Computed values

Compound  System  Theory  Remark  ¹³⁹La isotropic hyperfine coupling constant [MHz]  Anisotropic ¹³⁹La hyperfine coupling constant b (A∥ = a + 2b) [MHz]
A-lanthanum(III) oxide  Hf atom occupying a La lattice site next to a Hf atom occupying a La lattice site, charge +1, spin 1/2, about C1 symmetry, nucleus: La with 7 O at 2.38 to 2.73 Å, 3.99 Å from the atom with the most spin  DD-PBE0 on HSE06 geometries  this charge is never the stable one; the isotropic part lacks core polarization  23.1  -0.49